Calculated properties

According to r²SCAN, Ga diffusing along the Σ7 (321) grain boundary with symmetric tilt about [-111] in face-centred cubic Au (remark: this method missed its lab check) has a segregation energy from its most stable site in bulk Au (negative if bound) of -0.55 eV.